First-principles data

Formula & System & Method & Remark & Switching barrier [meV per 10-atom cell] \\
\hline
single-layer CuInP2S6 with the CuInP2S6 structure & with +4% strain applied biaxially, polarization flipped uniformly at constant lattice parameters & PBEsol & not checked against measurements & 252.21 \\